According to HSE06, CdSnGeO5 in C2/c has a formation energy per atom of -1.57 eV atom⁻¹.